Calculated properties

r2SCAN molecular dynamics predicts that the recoil ejection of SiCl from the surface of dimerized Si(100) (2×1) carrying 1.7 Cl atoms/nm² on former H sites of an adlayer of one H per dimer atom (recoil group: whole SiCl, direction: outward normal, Si-Si bonds to surface: 3, depth of group's Si below highest atom: 1.95 Å, cell: 1.18 nm², temperature: 0 K) (remark: not checked against measurements) has an outward E_kin of SiCl after escape (estimate for 10.16 eV recoil) of 0.26 eV, an outward E_kin of SiCl after escape (estimate for 10.48 eV recoil) of 0.74 eV and an outward E_kin of SiCl after escape (estimate for 11.41 eV recoil) of 2.92 eV.
HSE06 on r2SCAN geometries gives a Ga atom (bonded to 5 O; 3.32 Å from the defect) at an O vacancy holding one H (charge -1; as H on metal; the missing O was bonded to 3 Ga; nearest metals Ga at 1.5 Å, Ga at 1.7 Å, Ga at 2.0 Å, Ga at 3.1 Å and Ga at 3.3 Å) in amorphous Ga2O3 (remark: such values missed their lab check; a learned potential made the glass; metals trap two of the electrons) a NQCC C_Q for Ga-71 of -11.4 MHz.
r2SCAN gives a freestanding [001]-oriented nanowire, 0.93 nm in diameter, of orthorhombic palladium monosilicide in Pnma (modeled as a periodic Pd14Si14 cell of 28 atoms) (remark: not checked against measurements; partly reconstructed from the ideal cut) a formation energy per atom relative to the parent bulk crystal at 0 K of 0.627 eV atom⁻¹ and an excess energy per unit nominal surface area at 0 K of 1.57 J m⁻².
RPBE on rescaled r2SCAN geometries predicts that an excess chlorine atom in a-W2C (one cell, deepest site, neighbors: W (2.36 Å), W (2.37 Å), W (2.45 Å), W (2.50 Å), ZPE excluded) (remark: not checked against measurements; a most stable site has a host atom moved to another place, and a lower one may have been missed; a learned potential made the glass) has a dissolution energy per atom from gaseous Cl2 at the most stable site of 2.15 eV.
r2SCAN gives an interstitial Sb atom (Sb_{i}) in cubic tantalum carbide in Fm-3m (remark: not checked against measurements; it pushes an atom of C off its site) a solution energy of Sb relative to bulk Sb of 13.36 eV.
HSE06 at r2SCAN's lattice gives the F-P pair (FO–PSi) in hafnon (hafnium silicate) (charge -4, C1 symmetry, local vibrational mode: the 2nd highest of 3, mostly of atoms other than the defect's P and F, in a phonon gap) (remark: its lab check passed, but had no case like this; may lie within the host's longitudinal optical band) a harmonic frequency ω of 711 cm⁻¹.
harmonic transition-state theory on r2SCAN+rVV10//rev-vdW-DF2 gives CH3CCHC* → CH2CCHC* + H* on the Al-terminated Ni2Al3(10-11) surface (remark: the same calculation in rev-vdW-DF2 missed its lab check on barriers) a log10(k1/s⁻¹), forward step, T = 200 °C of 1.7, a log10(k1/s⁻¹), forward step, T = 300 °C of 3.5, a log10(k1/s⁻¹), forward step, T = 400 °C of 4.8 and a log10 of the reverse rate constant in s⁻¹ at 300 °C, per site at unit coverages of 4.5.
LDA on r2SCAN+rVV10 geometries predicts that a ferroelectric o-phase (Pca21) Hf0.5Zr0.5O2 (001) layer between two grounded W (110) contacts (8 cation planes thick, ordered alloy, bcc W strained to fit the film, abrupt single-domain model, polarization counted from cubic fluorite, with Mo in place of all the outermost cations and 1 O added for each outermost cation at its top interface) (remark: not checked against measurements; sensitive to spin; such voltages were far off in lab checks, mostly with the wrong sign) has a V_built-in (top-electrode minus bottom-electrode electron barrier, zero electric displacement) of 0.36 V.
rev-vdW-DF2 predicts that the dissociation of adsorbed CHCHCHCHCH into adsorbed CHCHCHCHC and H on the Al/Ru-terminated RuAl(110) surface (remark: this method missed its lab check) has an activation energy from the adsorbed reactant of 0.11 eV.
TASK on r2SCAN+rVV10 geometries gives a shorted capacitor of polar (Pca21) Hf0.5Zr0.5O2 (001) between Mo(110) electrodes (8 cation planes thick, ordered alloy, bcc Mo strained to fit the film, abrupt single-domain model, polarization counted from cubic fluorite, with W in place of all the outermost cations and 1 O added for each outermost cation at its top interface, polarized away from the top interface) (remark: not checked against measurements; the film became distorted at an interface) an electric field in the film perpendicular to the interfaces (positive in the polarisation direction) of -6.3 MV/cm.
r2SCAN+rVV10 predicts that Ag/Al(100) (single adatom) (remark: this method missed its lab check on barriers) has a lowest hopping diffusion barrier of 0.651 eV and an adatom–substrate atom exchange barrier of 0.497 eV.
HSE06 predicts that Ag on Mg's site in MgO in Fm-3m (charge +1, spin 1, about Oh symmetry, nucleus: O with 5 Mg at 2.11 to 2.13 Å and 1 Ag at 2.15 Å, 2.15 Å from the atom with the most spin, mean of 6 alike) has an oxygen-17 hyperfine interaction tensor eigenvalue closest to zero of -9.40 MHz, a principal component of A(¹⁷O) with the second-largest magnitude of -9.40 MHz, a largest-magnitude principal value of the ¹⁷O hyperfine tensor of -59.4 MHz and an A_iso^core(¹⁷O) of 13.6 MHz.
PBEsol predicts that the band of the rock of CH3 bonded to Al (mixed with the motion of the slab's own bonds; 2 modes per cell) at the reacting site after the step O-SiMe3* + AlMe2(OiPr) → O-AlMe(OiPr)* + SiMe4 (earlier: SiMe3(NMe2) binds at O-H and loses NMe2 as HNMe2) on SiO2(101) (α-cristobalite, 4.9 single silanols/nm²) (simulation cell of 1.6 nm²) (remark: not checked against measurements; the product may have lower forms; less sure, as it couples to atoms that were held; rough, from few k-points) has a sum of the two in-plane components of the infrared intensity per cell of 160 km/mol.
rev-vdW-DF2 predicts that the reaction Al(CH3CH(CH2)CH3)(CH2CHCH2)* → Al(CH2CHCH2)* + CH3CH(CH2)CH3* on Al-terminated NiAl(100) has an Al-C bond length in the transition state (breaking bond) of 3.54 Å, an imaginary frequency of the transition state (magnitude, rigid slab) of 16 cm⁻¹, a q_Bader(ads) at the TS of -2.20 e and a ZPE correction to the forward barrier of -0.06 eV.
TASK on r2SCAN geometries gives heavily doped InSb (F-43m) with 6.25% substitution of In by Mg ([Mg] = 9.0×10²⁰ cm⁻³) (neutral dopants in a periodic supercell, lattice constants fixed at the undoped r2SCAN+rVV10 values, without SOC) (remark: the same calculation in HSE06 missed its lab check) an optical band gap widening of 0.792 eV, an optical effective mass of the valence-band holes of 0.408 m0 and a ħω_p of 1.74 eV.
r2SCAN ΔSCF predicts that an O atom (neighbours In at 2.05 Å (which has 5 O), In at 2.13 Å (4 O), In at 2.19 Å (5 O); 3.24 Å from the defect) at an O vacancy (charge 0; the missing O was bonded to 3 In and 1 Zn; nearest metals In at 2.0 Å, In at 2.1 Å, In at 2.5 Å, Zn at 2.8 Å and In at 3.0 Å) in amorphous In-Zn-O with In:Zn = 2:1 (remark: not checked against measurements; a learned potential made the glass; it may ionize in a larger cell) has a XPS chemical shift ΔEb of the O 1s level relative to its mean in the defect-free film of -0.45 eV.
r2SCAN+rVV10 gives a single Cu adatom at an A step (with a square microfacet) of Au(111) a nearest-neighbor Au distance at the step foot of 2.51 Å, a QTAIM charge at the foot of the step of 0.35 e and an absolute Hirshfeld spin magnetic moment at the base of the step of 0.00 Bohr magnetons.
binary-encounter-Bethe (BEB) theory on G0W0 levels//ωB97X-D3(BJ) predicts that gaseous Ru(chd)(CO) (name: carbonyl(1,3-cyclohexadiene)ruthenium) (remark: not checked against measurements) has an ionization rate constant Kiz for Maxwellian electrons at Te = 2 eV of 1.6e-15 m³/s, an ionization rate constant Kiz for Maxwellian electrons at Te = 3 eV of 9.2e-15 m³/s, an ionization rate constant Kiz for Maxwellian electrons at Te = 5 eV of 4.7e-14 m³/s and an ionization rate constant Kiz for Maxwellian electrons at Te = 10 eV of 2.1e-13 m³/s.
G0W0@ωB97X-D3(BJ)//ωB97X-D3(BJ) gives gaseous Ir(iPr-amd) (name: (N,N'-diisopropylacetamidinato)iridium) (remark: not checked against measurements) a vertical ionization energy from occupied level 25 (counted from the HOMO, degenerate levels as one) of 26.9 eV and a vertical ionization energy from occupied level 26 (counted from the HOMO, degenerate levels as one) of 29.3 eV.
RPBE//r2SCAN+rVV10 gives the removal of one surface atom as Cu(g) on F-covered Cu(100) at a coverage of 7.9 F atoms/nm², starting from the clean surface (cell area 1.01 nm²) (remark: not checked against measurements; an upper bound) a removal energy at the easiest site found, with any ligands taken from the surface of 3.01 eV.
r2SCAN gives the B-H pair (B_{In}–H_{i}) in indium phosphide (charge -1, C3v symmetry, local vibrational mode: the 6th highest of 7 found about its light atoms, in a phonon gap) (remark: its lab check passed, but had no case like this; the defect has a further local mode, which wasn't calculated) a change in harmonic wavenumber when the defect's boron-11 atom is replaced by boron-10 of 1.4 cm⁻¹.
HSE06 (relaxed in HSE06) gives O interstitial in amorphous In-Ga-Zn-O (In:Ga:Zn = 3:1:1) (at a site where it rests at charge 0 as a peroxide ion, with O bonded to Zn at 1.97 Å, Ga at 2.04 Å, and O bonded to In at 2.09 Å, In at 2.19 Å, Fermi level at the conduction band minimum, against ½O2) (remark: a learned potential made the glass; not checked against measurements, and a related check on crystals missed; one site in one model; includes a lasting rearrangement of the glass) a defect formation energy E^f[X^q] for q = -1 of 0.88 eV and a defect formation energy E^f[X^q] for q = -2 of -0.39 eV.
optB88-vdW//rev-vdW-DF2 predicts that the elementary step CH2CH(O)CCH* + O* → CHCCH(CH)O* + OH* on Ir(100) (remark: not checked against measurements) has a ΔrE for separately adsorbed species of -0.15 eV.
optB88-vdW//rev-vdW-DF2 predicts that the reaction Ti(CH3)(Cp)* → Ti(Cp)* + CH3* on Si/Ti-terminated Ti5Si3(0001) (remark: the same calculation in rev-vdW-DF2 missed its lab check; the program warned about an electronic state) has an activation energy from the adsorbed reactant of 0.60 eV.